A (100) slab of avogadrite (potassium fluoborate) (slab thickness = 13.0 Å) was studied in rev-vdW-DF2 (remark: doubtful: it includes the strain energy of another functional's geometry), where its surface energy equals 0.3 J/m². Within AM05, CaPd3Au2 (R-3m) is found to have a calculated band gap of 0.0 eV. Within hybrid DFT (HSE06), a (110) slab of CrMnCoSi (F-43m) (slab thickness = 4.0 Å) (remark: doubtful) is found to have a work function of 4.3 eV. ZrPd3 (I4/mmm) was studied in DFT (r2SCAN), where its density of states within about 0.4 eV of the Fermi level equals 0.425 states/eV per atom.